Computed values

Y2Cu3Zn4Al in P-4m2, Pb_Al, site fraction 1/4
functional: r²SCAN+SOC
DOS near EF (about ±0.4 eV): 0.503 states/eV per atom

YPt9Ga2 in P4/mmm, neutral Pt vacancy (site 1 of 4), 24-atom cell
functional: PBEsol
DOS near EF (about ±0.4 eV): 0.552 states/eV per atom

Ge2SbTe4 in P-1, I_Te (5-fold site), site fraction 1/20
functional: HSE06
DOS near EF (about ±0.4 eV): 0.310 states/eV per atom

Ti5Si3 in P63/mcm, Ru substituting for Ti (15-fold site), 1 in 20
functional: HSE06
DOS near EF (about ±0.4 eV): 0.485 states/eV per atom

MnCo3Ga4 in P4/mmm
functional: GAM
remark: doubtful: the cells may be in different spin or electronic states, so their differences needn't come from the stated change
DOS near EF (about ±0.4 eV): 0.651 states/eV per atom
spin polarization near the Fermi level: -15.26 %

V4PdS8 in I-4m2, neutral v_S (3-fold site), 26 atoms/cell
functional: HSE06
remark: doubtful: the cell, or its vacuum, may be too small for this result
DOS near EF (about ±0.4 eV): 0.417 states/eV per atom

La2Ir4CuAs3 in P-4m2, neutral As_i, 30 atoms/cell
functional: HSE06
DOS near EF (about ±0.4 eV): 0.337 states/eV per atom

BaMo6Te8 in R-3, neutral Mo vacancy, 30-atom cell
functional: HSE06
remark: doubtful: the average over energy may be far from the value at the Fermi level itself, and can even change the other way
DOS near EF (about ±0.4 eV): 0.272 states/eV per atom